{"compound": "trigonal Sr₃NiSb₂O₉", "space_group": "P3̄m1", "method": "HSE03", "calculated bandgap [eV]": 1.96}
{"compound": "trigonal Co₃Pd₂Fe₃", "space_group": "P3m1", "method": "HSE06 hybrid DFT", "DOS within ~0.2 eV of EF [states/eV per atom]": 0.343, "spin polarization near EF [%]": -36.71, "highest spin moment of any atom [μB]": 3.316}
{"compound": "orthorhombic MgZrPt₄Ga₂", "space_group": "Amm2", "system": "+2% biaxial strain in the (001) plane", "method": "PET-OMAD-S (machine-learned potential)", "remark": "doubtful: the cell isn't fully relaxed", "ΔE vs. the undeformed cell [meV atom⁻¹]": 7.273, "direction-averaged in-plane stress σip (positive for tension) [GPa]": 4.152}
{"compound": "orthorhombic Al₂NbB₄", "space_group": "Immm", "method": "r2SCAN meta-GGA", "volume [Å³ per atom]": 9.6}